First-principles data

compound  space group  method  theoretical band gap [eV]
LiCeAgSe3  P21/m  HSE06 hybrid DFT  0.81
C2H5AgN2O5  P2_1  HSE06 hybrid DFT  4.13
Y$_4$ScCu$_5$  No. 123  r2SCAN meta-GGA  0.00
Ba$_2$RhPtGa  No. 129  r2SCAN meta-GGA  0.00
C36 HfFe$_2$  -  HSE06 hybrid DFT  0.00
Sr$_3$NiGe$_2$O$_8$  No. 164  HSE06 hybrid DFT  5.25
Rb$_2$UTaS$_6$  No. 166  HSE06 hybrid DFT  0.79
Ca$_4$ZnAl$_3$  No. 25  r2SCAN meta-GGA  0.00